Calculated properties

[LDA] CrB-type tantalum monoboride: density of states within about 0.2 eV of the Fermi energy = 0.216 states/eV per atom, mean Fermi speed = 6.455 10⁵ m/s
[MS2] TiCu2Ir (Pmm2, orthorhombic): density of states within about 0.2 eV of the Fermi energy = 0.522 states/eV per atom, mean Fermi speed = 3.606 10⁵ m/s